First-principles data

[GGA-PBEsol] LaAgPb, (11-20) slab, about 7 Å thick: work function = 3.81 eV
[r2SCAN+D3(BJ)-ATM] Ti2NbPd8 (C2/m), (001) surface, 18.0 Å film: work function = 4.01 eV
[HSEsol] Ti2TaMo3 (P3m1), (11-20) surface, 6.8 Å film: work function = 4.87 eV
[vdW-DF2] AuCu2In4, (100) film, about 11 Å thick (on the ordered crystal's own axes), with Cd for the outermost In: work function = 4.43 eV
[DFT-LDA] Ta4IrCo (P4/mcc, #124), (1 0 1) surface, 5.9 Å film: work function = 4.06 eV
[HSE06 hybrid DFT] TiV (P4/nmm, #129), (0 0 1) surface, 12.9 Å film: work function = 3.36 eV
[HISS] BaCa (P4/nmm), (100) surface, 9.3 Å film: work function = 2.54 eV
[r2SCAN+SOC] TiW3 (Immm, #71), (0 1 0) surface, 4.4 Å film: work function = 4.65 eV
[vdW-DF-cx] NbMo, (110) film, about 9 Å thick: work function = 4.55 eV
[r2SCAN meta-GGA] YZr2Ga (Cmcm, #63), (1 1 0) surface, 4.2 Å film: work function = 3.00 eV
[SCAN+rVV10] AlSnS2 (R-3m, #166), (11-20) surface, 6.9 Å film: work function = 5.64 eV
[r2SCAN meta-GGA] ordered Pt3Ge1.5Si0.5 (Amm2, #38), (0 1 0) surface, 7.0 Å film: work function = 4.93 eV